{"formula": "NaLaS2", "sg": "P2/m", "xc": "HSE06", "calculated least direct gap [eV]": 2.82}